DFT results

B2H6 adsorbed on bare NiSi(010), in the setting Pnma, whose b is the shortest axis, coverage 0.89 per nm², intact / r2SCAN+rVV10 (remark: the thin slab distorts; the surface is metastable, as it has a lower form; at best metastable, as a reacted form is lower in r2SCAN+rVV10; a bond of the surface opens) / shortest interfacial B-Ni bond, adsorbate B to substrate Ni 2.14 Å / shortest interfacial H-Ni bond, adsorbate H to substrate Ni 1.58 Å / maximum change in B–H bond length upon adsorption 0.115 Å
BHN(C(CH3)(NCH3))(CH3) adsorbed on Ni(111) / rev-vdW-DF2 / nearest-neighbour B_ads–Ni_surf distance 1.99 Å / nearest-neighbour H_ads–Ni_surf distance 1.56 Å / nearest-neighbour N_ads–Ni_surf distance 1.96 Å / r(B–H) within the adsorbate 1.38 Å / r(B–N) within the adsorbate 1.46 Å / longest intra-adsorbate N-C bond length 1.47 Å
BBB adsorbate on Ni-terminated δ-Ni2Si(100) (lattice axes b < a < c) / rev-vdW-DF2 / nearest-neighbour B_ads–Ni_surf distance 2.07 Å / nearest-neighbour B_ads–Si_surf distance 2.11 Å / length of the B–B bond in the adsorbed state 1.61 Å
B2H6/NiAl(110) adsorption system with a bare substrate, molecularly adsorbed at 1.08 per nm² / r2SCAN+rVV10 (remark: partly dissociated, with a bond stretched by over 18%; at best metastable, as a reacted form is lower in r2SCAN+rVV10) / shortest interfacial B-Ni bond, adsorbate B to substrate Ni 2.08 Å / shortest interfacial H-Ni bond, adsorbate H to substrate Ni 1.51 Å / maximum change in B–H bond length upon adsorption 0.236 Å